MeNH2 adsorbed on Ru(0001), with a quarter layer of O in hcp hollows (2×2), non-dissociative adsorption, θ = 0.99 nm⁻²
functional: r2SCAN+rVV10
Bader net charge on the adsorbed molecule or its fragments: 0.17 e
Φ(with adsorbate) − Φ(without adsorbate): -0.92 eV